DFT results

With transition-state theory on optB88-vdW//r²SCAN+rVV10, we obtain for the reaction Mo(CO)6 → Mo(CO)5* + CO* at a full inhibitor layer of 3-hexyne (bound by hexyne → C6H9* + ½ H2; 3.3 per nm²) on bare (110) face of molybdenum (supercell area 1.54 nm², p_gas = 10 Pa) (remark: not checked against measurements; an unconfirmed saddle; with estimated vibrations) an Arrhenius activation energy Ea with the adsorbed state as initial state, T = 250 °C of 1.89 eV, a log10 of the rate constant from the adsorbed state in s⁻¹ at 250 °C of -9.3, a common logarithm of the rate coefficient for the reverse process (per second) at 250 °C of -9.8 and a lg of the reactive collision probability at the surface at 250 °C of -21.1.
With transition-state theory on r²SCAN+rVV10, we obtain for the reaction TiI4 → TiI3* + I* at a full inhibitor layer of aniline (bound by aniline → C6H6N* + ½ H2; 5.4 per nm²) on bare (111) face of copper (supercell area 1.48 nm², p_gas = 10 Pa) (remark: not checked against measurements; from a constrained structure, not a true saddle; its electronic state is in doubt; with estimated vibrations) an Arrhenius activation energy Ea with the adsorbed state as initial state, T = 400 °C of 4.09 eV, a base-10 logarithm of the Arrhenius A factor for reaction from the adsorbed precursor state in s⁻¹ at 400 °C of 13.1, a log10 of the rate constant from the adsorbed state in s⁻¹ at 400 °C of -17.5 and a lg of the reactive collision probability at the surface at 400 °C of -32.4.
Calculations on the reaction O-H* + Ru(EtCp)2 → O-Ru(EtCp)* + EtCpH (Ru(EtCp)2 = bis(ethylcyclopentadienyl)ruthenium) at a full inhibitor layer of acetylacetone (enol) (bound by Hacac + OH* → C5H7O2* + H2O; 2.5 per nm²), less one molecule per cell, on disordered RuO2 layer on Ru(0001), with 3.8 OH per nm² (a model of ruthenium's native oxide) (1.57 nm² cell, gas at 10 Pa) with transition-state theory on r²SCAN+rVV10 (remark: not checked against measurements; from a constrained structure, not a true saddle; one patch of a glass that a learned potential made; with estimated vibrations) yield an Arrhenius activation energy Ea with the adsorbed state as initial state, T = 250 °C of 2.30 eV, a base-10 logarithm of the Arrhenius A factor for reaction from the adsorbed precursor state in s⁻¹ at 250 °C of 12.6, a log10 of the rate constant from the adsorbed state in s⁻¹ at 250 °C of -9.6, a common logarithm of the rate coefficient for the reverse process (per second) at 250 °C of 6.8 and a lg of the reactive collision probability at the surface at 250 °C of -16.5.
With transition-state theory on optB88-vdW//r²SCAN+rVV10, we obtain for the reaction Hf(MeCp)2Me2 → C14H19Hf* + H* (by C-H scission; Hf(MeCp)2Me2 = dimethylbis(methylcyclopentadienyl)hafnium) at a full inhibitor layer of bis(dimethylamino)dimethylsilane (bound by SiMe2(NMe2)2 → SiC4H12N* + C2H6N*; 1.3 per nm²), less one molecule per cell, on bare (110) face of tungsten (supercell area 1.48 nm², p_gas = 10 Pa) (remark: not checked against measurements; a higher saddle may lie on the way; with estimated vibrations) an Arrhenius activation energy Ea with the adsorbed state as initial state, T = 250 °C of 0.26 eV, a log10 of the rate constant from the adsorbed state in s⁻¹ at 250 °C of 10.6, a common logarithm of the rate coefficient for the reverse process (per second) at 250 °C of 4.0 and a lg of the reactive collision probability at the surface at 250 °C of 0.0.
Calculations on the reaction MoO2Cl2 → MoO2Cl* + Cl* (with one of the surface's O pulled off it and onto the Mo in the product's settled form) on fluorine-functionalized amorphous HfO2 at a coverage of 6.7 F/nm² (supercell area 1.19 nm², p_gas = 10 Pa) with transition-state theory on ωB97M-V//r²SCAN+rVV10 (remark: r2SCAN+rVV10 missed its lab check on sticking probabilities; includes a rearrangement of the surface; one patch of a glass that a learned potential made; the slab has a lower form) yield an Arrhenius activation energy Ea with the adsorbed state as initial state, T = 250 °C of 0.42 eV, a log10 of the rate constant from the adsorbed state in s⁻¹ at 250 °C of 8.9 and a log10 of the gross forward rate per site in s⁻¹ at 250 °C, not corrected for the reverse reaction of 4.2.
With transition-state theory on r²SCAN+rVV10, we obtain for the reaction RuEt(CO)2* + H2 → RuH(CO)2* + C2H6 on wurtzite CoO(0001) with 5.7 bridging OH per nm² (a model of cobalt's native oxide), carrying the product of O-H* + RuCpEt(CO)2 → O-RuEt(CO)2* + CpH (supercell area 1.40 nm², p_gas = 10 Pa) (remark: not checked against measurements; a higher saddle may lie on the way) an Arrhenius activation energy Ea with the adsorbed state as initial state, T = 250 °C of 0.79 eV, a base-10 logarithm of the Arrhenius A factor for reaction from the adsorbed precursor state in s⁻¹ at 250 °C of 10.6, a log10 of the rate constant from the adsorbed state in s⁻¹ at 250 °C of 3.0, a common logarithm of the rate coefficient for the reverse process (per second) at 250 °C of -3.5 and a lg of the reactive collision probability at the surface at 250 °C of -9.9.
With transition-state theory on optB88-vdW//r²SCAN+rVV10, we obtain for the reaction Ru(EtCp)2 → C14H17Ru* + H* (by C-H scission; Ru(EtCp)2 = bis(ethylcyclopentadienyl)ruthenium) at a full inhibitor layer of pinacolborane (bound by HBpin → BC6H12O2* + ½ H2; 2.5 per nm²), less one molecule per cell, on bare (0001) face of ruthenium (supercell area 1.57 nm², p_gas = 10 Pa) (remark: not checked against measurements; an unconfirmed saddle; with estimated vibrations) an Arrhenius activation energy Ea with the adsorbed state as initial state, T = 250 °C of 0.27 eV, a log10 of the rate constant from the adsorbed state in s⁻¹ at 250 °C of 10.5 and a lg of the reactive collision probability at the surface at 250 °C of -0.6.
With transition-state theory on optB88-vdW//r²SCAN+rVV10, we obtain for the reaction O-H* + AsH3 → O-AsH2* + H2 (with that O pulled off the surface in the product's settled form, so that the unit has no bond to the surface) on amorphous Al2O3 with 7.2×10¹⁴ OH/cm² (supercell area 1.11 nm², p_gas = 10 Pa) (remark: r2SCAN+rVV10 missed its lab check on sticking probabilities; a lower path may exist; one patch of a glass that a learned potential made; the slab has a lower form) an Arrhenius activation energy Ea with the adsorbed state as initial state, T = 250 °C of 1.66 eV, a log10 of the rate constant from the adsorbed state in s⁻¹ at 250 °C of -4.9 and a lg of the reactive collision probability at the surface at 250 °C of -16.9.
Calculations on the reaction Co(C5H5)* + H2 → CoH* + CpH on TiN(111), with a full layer of O in the places of the next N, and H on one O in three, carrying the product of O-H* + CoCp2 → O-Co(C5H5)* + CpH (supercell area 0.93 nm², p_gas = 10 Pa) with transition-state theory on r²SCAN+rVV10 (remark: not checked against measurements; the precursor's own reaction is doubtful; the reference surface isn't in its lowest form) yield an Arrhenius activation energy Ea with the adsorbed state as initial state, T = 250 °C of 0.68 eV, a base-10 logarithm of the Arrhenius A factor for reaction from the adsorbed precursor state in s⁻¹ at 250 °C of 9.7, a log10 of the rate constant from the adsorbed state in s⁻¹ at 250 °C of 3.1, a common logarithm of the rate coefficient for the reverse process (per second) at 250 °C of 11.6, an Ea for desorption of the gaseous product (Arrhenius, 250 °C) of 1.15 eV and a log10 of the prefactor of desorption of the gaseous product in s⁻¹ at 250 °C of 18.2.
With transition-state theory on ωB97M-V//r²SCAN+rVV10, we obtain for the reaction Ru(dmbd)(CO)3 → Ru(dmbd)(CO)2* + CO (Ru(dmbd)(CO)3 = tricarbonyl(2,3-dimethylbutadiene)ruthenium) on hexagonal-phase La2O3(0001) hydroxylated to 10.0 OH groups/nm² (supercell area 1.20 nm², p_gas = 10 Pa) (remark: r2SCAN+rVV10 missed its lab check on sticking probabilities; a lower path may exist; the slab has a lower form; the surface has many forms, and lower ones may exist) an Arrhenius activation energy Ea with the adsorbed state as initial state, T = 250 °C of 1.56 eV, a log10 of the rate constant from the adsorbed state in s⁻¹ at 250 °C of -2.5, a common logarithm of the rate coefficient for the reverse process (per second) at 250 °C of 1.5 and a lg of the reactive collision probability at the surface at 250 °C of -13.2.
Calculations on the reaction Ru(CO)3(tmm·H)* + H2 → RuH(CO)3* + tmm·H2 on Si(100)-(2×1), with one H on each dimer atom, carrying the product of Si-H* + Ru(tmm)(CO)3 → Si-Ru(CO)3(tmm·H)* (supercell area 1.18 nm², p_gas = 10 Pa) with transition-state theory on rev-vdW-DF2//r²SCAN+rVV10 (remark: not checked against measurements; the precursor's own reaction is doubtful) yield an Arrhenius activation energy Ea with the adsorbed state as initial state, T = 250 °C of 1.18 eV, a log10 of the rate constant from the adsorbed state in s⁻¹ at 250 °C of -1.1, a common logarithm of the rate coefficient for the reverse process (per second) at 250 °C of -0.2, an Ea for desorption of the gaseous product (Arrhenius, 250 °C) of 0.96 eV, a common logarithm of k_des in s⁻¹ for the volatile product at 250 °C of 8.6 and a lg of the reactive collision probability at the surface at 250 °C of -13.4.
With transition-state theory on HSE06-D3(BJ)//r²SCAN+rVV10, we obtain for the reaction [C8H18O3P]* + Mo(CO)6 → [C8H18O3P]Mo(CO)5* + CO at a full inhibitor layer of octylphosphonic acid (bound by OctPO3H2 + NH2* → PC8H18O3* + NH3; 4.3 per nm²), less one molecule per cell, on amorphous Si3N4 film surface with NH2 and NH site densities of 4.3 and 4.3 nm⁻², respectively (supercell area 1.16 nm², p_gas = 10 Pa) (remark: not checked against measurements; its edge-sharing tetrahedra may be unusually reactive; one patch of a glass that a learned potential made; the reference layer relaxed to a lower form; the slab has a lower form; with estimated vibrations) an Arrhenius activation energy Ea with the adsorbed state as initial state, T = 250 °C of 2.01 eV, a log10 of the rate constant from the adsorbed state in s⁻¹ at 250 °C of -7.1, a common logarithm of the rate coefficient for the reverse process (per second) at 250 °C of 4.4 and a lg of the reactive collision probability at the surface at 250 °C of -19.5.